Crystal; Symmetry; Functional; net magnetization [μ_B/atom]
La2Sn3Bi5; Cmmm, #65; r2SCAN; 0.00
Co4Ni16OsPt19; I4/m, #87; r2SCAN; 0.79